[scalar-relativistic r²SCAN] an isolated pair of neutral He and I atoms, lowest electronic state found, spin-unrestricted: net number of unpaired spins (0.1 Å apart) = 1, net number of unpaired spins (0.125 Å apart) = 1, net number of unpaired spins (0.15 Å apart) = 1, net number of unpaired spins (0.2 Å apart) = 1, net number of unpaired spins (0.25 Å apart) = 1, net number of unpaired spins (0.3 Å apart) = 1